Computed values

methylated amorphous SiO2 (a model of SiOCH), with 2.8 Si-CH3 and 1.4 OH per nm², reaction O-H* + IMe → O* and (IMe·H)* (IMe = 1,3-dimethylimidazol-2-ylidene), 1.45 nm² cell, gas at 10 Pa by transition-state theory on r2SCAN+rVV10 (remark: this method missed its lab check on sticking probabilities; one patch of a glass that a learned potential made; the product can fall back, so it assumes a further step that takes 1 s; the slab may have a lower form) → log10 of the net rate per site in s⁻¹, ignoring competing reactions (150 °C) 0.7, log10 of the net rate per site in s⁻¹, ignoring competing reactions (250 °C) -1.5, log10 of the net rate per site in s⁻¹, ignoring competing reactions (350 °C) -3.5, log10 of the net rate per site in s⁻¹, ignoring competing reactions (450 °C) -4.9